[PBEsol on HSE06 geometries] HfO2 (Pca21), Al on Hf's site next to N on O's site, charge +3, spin 1/2, on the O site with 3 Hf at a mean 2.10 Å, about C1 symmetry, nucleus: Hf with 7 O at 2.09 to 2.25 Å, 3.17 Å from the atom with the most spin (remark: the electron may be partly the host's own; the isotropic part lacks core polarization): isotropic ¹⁷⁷Hf hyperfine coupling a = 15.3 MHz, axial ¹⁷⁷Hf hyperfine coupling b (A∥ = a + 2b) = 1.57 MHz